Calculated properties

MgRuO₄ in P2₁/c, at 300 K | DFT-r2SCAN | upper cut-off frequency enclosing 50% of the integrated spectral thermal conductivity κ(ω) for 100 nm grains: 109 cm^-1 | upper cut-off frequency enclosing 90% of the integrated spectral thermal conductivity κ(ω) for 100 nm grains: 264 cm^-1
CoIn₂SnO₆ in R3 | r2SCAN+U and HSE06 | ε∞: 4.16 | vibrational part of the static dielectric constant: 7.59 | index of refraction: 2.04 | birefringence: 0.056 | reflectance in the transparent region below the gap: 0.117 | electronic polarisability: 14.8 Å³ per formula unit
tsumgallite (GaO(OH)) | DFT-r2SCAN | root mean square displacement (RMSD) of Ga along the crystallographic a axis at 298 K: 0.063 angstrom | square root of the b-axis mean-square displacement of Ga at 298 K: 0.057 angstrom | rms displacement of Ga along c at 298 K: 0.067 angstrom | root mean square displacement (RMSD) of O along the crystallographic a axis at 298 K: 0.071 angstrom | square root of the b-axis mean-square displacement of O at 298 K: 0.070 angstrom | rms displacement of O along c at 298 K: 0.069 angstrom
RbYTe₂ in P6₃/mmc, free holes | r2SCAN + SOC | thermopower at 900 K for a doping level of 1e+18 cm⁻³: 588 μV/K | thermopower at 900 K for a doping level of 1e+19 cm⁻³: 391 μV/K | thermopower at 900 K for a doping level of 1e+20 cm⁻³: 201 μV/K | thermopower at 900 K for a doping level of 1e+21 cm⁻³: 78 μV/K
La₃PbC in Pm-3m | DFT-r2SCAN | critical temperature Tc (Coulomb pseudopotential μ* = 0.10): 4.8 K | critical temperature Tc (Coulomb pseudopotential μ* = 0.16): 2.6 K
chalcopyrite ZnSnP2 in I-42d | DFT-r2SCAN | Frohlich parameter (hole): 0.20 | Frohlich parameter (electron): 0.096
α-YSF | DFT-r2SCAN | temperature derivative of the valence band maximum energy at room temperature without thermal expansion: 0.28 meV/K | zero-point renormalization of the valence band maximum at fixed lattice parameters: 109 meV | valence band edge shift at room temperature (fixed lattice): 155 meV
LaTa₇O₁₉ in P-6c2, 1s core orbital of oxygen | DFT-HSE06 | core-electron binding energy (CEBE) measured from the VB top: 526.54 eV